DFT results

compound & symmetry & functional & elastic constant C$_{44}$ [GPa] & elastic constant C$_{55}$ [GPa] & elastic constant C$_{66}$ [GPa] & elastic constant C$_{14}$ [GPa] & elastic constant C$_{15}$ [GPa] & elastic constant C$_{16}$ [GPa] \\
\hline
Bi$_3$O$_5$ & No. 2 & r²SCAN & 32.7 & 42.6 & 21.9 & -2.4 & 9.9 & 8.9 \\